DFT results

- CdGaSbTe (R3m): DFT-HSE06 calculated minimum direct energy gap 0.59 eV, density 5.61 g/cc, signed distance to the hull of all other phases (positive above) 45 meV per atom
- Ba2MnB6O12 (R-3): spin-polarised G0W0 from HSE06 onset of empty d states above E$_{C}$ in HSE06-based G0W0 1.66 eV
- hawleyite (cadmium sulfide), (2 1 1) face: r2SCAN+rVV10 surface energy 0.75 J m-2
- ZrIrSi (Pnma): DFT-r2SCAN net magnetization 0.00 μ_B/atom
- trisulfane (Fdd2): r2SCAN+D4 enthalpy of formation -0.05 eV atom⁻¹
- Bi$_{2}$TiO$_{5}$(3 1 0) slab (Cmc2$_{1}$): r2SCAN+rVV10 IP 7.00 eV
- MgAl$_{2}$SiN$_{4}$ (I$\bar{4}$2m): DFT-r2SCAN density 3.21 g/cc, signed distance to the hull of all other phases (positive above) 43 meV per atom, atomization energy per atom 5.55 eV atom⁻¹
- ZnW$_{2}$O$_{6}$ (Pmn2$_{1}$): r2SCAN+U atomic volume 11.6 A^3/atom
- Sc2GeTe4 (R-3m), reaction: release_Te: the RPA on a reaction (on r2SCAN's orbitals, with some energies from r2SCAN+rVV10) (remark: with the correction of another form of a product) energy needed to release solid Te (RPA) -0.53 eV per Te atom
- OsGe2 (C2/m), (20-1) surface: DFT-r2SCAN surface energy 1.21 J m-2
- MnCo$_{5}$Al$_{4}$ (R$\bar{3}$m): DFT-r2SCAN atomic volume 11.4 A^3/atom
- ScHf$_{5}$N$_{6}$ (C2/m): DFT-r2SCAN net magnetization 0.00 μ_B/atom
- ScCuSn (P63mc): DFT-r2SCAN atomic volume 19.1 A^3/atom
- NaGaP (P-3m1): DFT-r2SCAN density 2.82 g/cc, signed distance to the hull of all other phases (positive above) 92 meV per atom, atomization energy per atom 2.84 eV atom⁻¹, DOS(E$_{F}$) 0.03 per eV per atom
- YIn$_{3}$Se$_{6}$ (R3): DFT-r2SCAN enthalpy of formation -1.00 eV atom⁻¹
- calcium nitride bromide (R$\bar{3}$m): r2SCAN+rVV10 density 3.60 g/cc, signed distance to the hull of all other phases (positive above) -135 meV per atom, atomization energy per atom 4.36 eV atom⁻¹
- Ga$_{2}$Al$_{4}$O$_{9}$ (P$\bar{3}$c1): DFT-r2SCAN compression modulus 249 GPa
- LiLaBi2 (P4/nmm): DFT-r2SCAN enthalpy of formation -0.90 eV atom⁻¹
- C$_{2}$SF$_{6}$ (P2$_{1}$/m): diffusion Monte Carlo on cohesion (with LDA's fixed nodes) atomisation energy per atom calculated with diffusion QMC 3.68 eV atom⁻¹
- CaGeO3 wollastonite (P-1): G0W0 with the Bethe-Salpeter equation (from r2SCAN) (remark: estimated for the indirect exciton, with the direct one at 5.90 eV) calculated optical bandgap at the G0W0/BSE level 5.76 eV
- TiSn2 (Fddd), (111) surface: DFT-r2SCAN work function 4.07 eV
- Sc$_{2}$Ni$_{2}$Sn (P4/mbm): r2SCAN+DMFT at 600 K with a fixed double counting, paramagnetic E$_{g}$ (DMFT, paramagnetic) 0.0 eV, DMFT mass enhancement 1.10, γ$_{DMFT}$ per f.u. 8.9 mJ/(mol K²), largest instantaneous local magnetic moment along one axis from DMFT 0.96 μB, DMFT long-time local moment along one axis in the paramagnetic state, maximum over sites 0.00 μB
- Pt5SnSi (P4/mmm): the RPA on the bulk modulus (on r2SCAN's orbitals) bulk modulus in the random-phase approximation 223 GPa
- HfPdGa2 (Pnma): DFT-r2SCAN net magnetization 0.00 μ_B/atom